First-principles data

With DFT (PBEsol), we obtain for orthorhombic Hf1 Mo1 N2 (Pmmn) a DOS near E<sub>F</sub> (about ±0.2 eV) of 0.520 states/eV per atom.

With HSE06 hybrid DFT, we obtain for tetragonal Mn2 P1 (I4/mcm) (shear strain of +3.6% between the [001] and [110] directions) a DOS near E<sub>F</sub> (about ±0.2 eV) of 0.559 states/eV per atom, an E(ε) − E(0) of 1.328 meV/atom and a τ of 4.341 GPa.

Calculations on tetragonal Ag6 Al1 Cd1 (P4/mmm) with rev-vdW-DF2 yield a DOS near E<sub>F</sub> (about ±0.2 eV) of 0.278 states/eV per atom.

Calculations on tetragonal Al1 Mo2 Rh1 (I4/mmm) with r²SCAN+rVV10 yield a DOS near E<sub>F</sub> (about ±0.2 eV) of 0.586 states/eV per atom and a mean magnitude of the group velocity on the Fermi surface of 5.551 10⁵ m/s.

With HSE06 hybrid DFT, we obtain for SrZn2SnSi (I4mm) a DOS near E<sub>F</sub> (about ±0.2 eV) of 0.185 states/eV per atom.

With DFT (PBEsol), we obtain for rhombohedral Fe1 Nb2 V3 (R-3m) ((0001) biaxial strain, ε = -3%) a DOS near E<sub>F</sub> (about ±0.2 eV) of 0.966 states/eV per atom, an E(ε) − E(0) of 23.30 meV/atom and a ⟨σ<sub>∥</sub>⟩ (tension positive) of -8.891 GPa.

With HSE06 hybrid DFT, we obtain for Mn4GaAl (Cmmm) (-1.2% biaxial strain in the (001) plane) a DOS near E<sub>F</sub> (about ±0.2 eV) of 0.557 states/eV per atom, an E(ε) − E(0) of 4.914 meV/atom and a ⟨σ<sub>∥</sub>⟩ (tension positive) of -5.994 GPa.

With HSE12s, we obtain for tetragonal Co1 Ir1 Si2 Sr2 (P-4m2) a DOS near E<sub>F</sub> (about ±0.2 eV) of 0.416 states/eV per atom.

Calculations on trigonal Nb1 V1 W1 (P-3m1) (shear strain of +1.8% between the [0001] and [1-100] directions) with r²SCAN+SOC yield a DOS near E<sub>F</sub> (about ±0.2 eV) of 1.101 states/eV per atom, an E(ε) − E(0) of 0.768 meV/atom and a τ of 0.995 GPa.

With mBEEF, we obtain for hexagonal Ge1 La1 Si1 (P6/mmm) a DOS near E<sub>F</sub> (about ±0.2 eV) of 0.685 states/eV per atom.

With r²SCAN+rVV10, we obtain for tetragonal Cu1 F2 O2 Pb2 (I4/mmm) (lattice fixed to that of Ba<sub>2</sub>CuO<sub>2</sub>F<sub>2</sub>) a DOS near E<sub>F</sub> (about ±0.2 eV) of 0.132 states/eV per atom.

Calculations on tetragonal Al6 Cu1 Ta1 (P4/mmm) (lattice fixed to that of TiTaAl<sub>6</sub>) with PBEsol+SOC yield a DOS near E<sub>F</sub> (about ±0.2 eV) of 0.514 states/eV per atom.

Calculations on tetragonal Al1 Cu1 Hf1 (P4/nmm) (lattice fixed to that of HfCuSn) with DFT (PBEsol) yield a DOS near E<sub>F</sub> (about ±0.2 eV) of 0.717 states/eV per atom, a polarization-averaged intraband plasma energy of 4.048 eV, an intraband plasma frequency ω<sub>p</sub> (E ∥ ab) of 4.531 eV, an unscreened plasma frequency along c of 2.846 eV, a (ρλ)_avg over directions of 14.01 10⁻¹⁶ Ω m² and a resistivity–mean free path product in the basal plane of 11.24 10⁻¹⁶ Ω m².

With HSE12s, we obtain for trigonal Al5 Cu1 (P-3m1) (lattice fixed to that of AgAl<sub>5</sub>) a DOS near E<sub>F</sub> (about ±0.2 eV) of 0.365 states/eV per atom.

With PBEsol+SOC, we obtain for tetragonal Ba2 Cu1 N2 (I4/mmm) a DOS near E<sub>F</sub> (about ±0.2 eV) of 0.722 states/eV per atom.

With WC, we obtain for hexagonal As1 Hf4 N2 Te1 (P-6m2) a DOS near E<sub>F</sub> (about ±0.2 eV) of 0.379 states/eV per atom.

With rev-vdW-DF2, we obtain for In3AuSb4 (I-42m) a DOS near E<sub>F</sub> (about ±0.2 eV) of 0.517 states/eV per atom.

With vdW-DF-cx, we obtain for tetragonal Ti2 Zn1 Zr3 (P4/mmm) a DOS near E<sub>F</sub> (about ±0.2 eV) of 1.327 states/eV per atom.

With HSEsol, we obtain for PtB (P4/nmm) a DOS near E<sub>F</sub> (about ±0.2 eV) of 0.275 states/eV per atom.

With MS0, we obtain for trigonal As2 La1 Mg1 Ni2 (P-3m1) a DOS near E<sub>F</sub> (about ±0.2 eV) of 0.444 states/eV per atom.

Calculations on monoclinic ordered Zn<sub>0.5</sub>Hg<sub>0.5</sub>BiAs (Pm) with HSE06 hybrid DFT yield a DOS near E<sub>F</sub> (about ±0.2 eV) of 0.314 states/eV per atom.

With HSE06 hybrid DFT, we obtain for orthorhombic Al1 Ru3 Ti2 (Cmmm) a DOS near E<sub>F</sub> (about ±0.2 eV) of 0.370 states/eV per atom.

Calculations on rhombohedral Pd1 S2 Ti1 (R-3m) with SOGGA yield a DOS near E<sub>F</sub> (about ±0.2 eV) of 0.628 states/eV per atom and a mean magnitude of the group velocity on the Fermi surface of 3.590 10⁵ m/s.

Calculations on cubic Au1 Mg1 Pd1 Y1 (F-43m) with LAK yield a DOS near E<sub>F</sub> (about ±0.2 eV) of 0.581 states/eV per atom and a mean magnitude of the group velocity on the Fermi surface of 6.732 10⁵ m/s.